Computed values

Crystal & Space group & System & Method & Result \\
\hline
rock-salt LaP & Fm-3m & +3% biaxial strain in the (001) plane, other dimensions held & PBE+D3(BJ) & calculated electronic band gap 0.00 eV \\
BaY2MnO5 & Immm, orthorhombic & uniaxial strain ∥ [100]: +1.6% & DFT-PBEsol & net magnetic moment μ 0.46 Bohr magnetons per atom \\
ordered Mg0.8Zn0.2O & C2/m, monoclinic & - & MACE-MPA-0 (machine-learned potential) & enthalpy of formation -2.56 eV/atom \\
Suzuki phase Li6MgBr8 & - & - & DFT-PBE & mean atomic volume 22.8 Å³/atom \\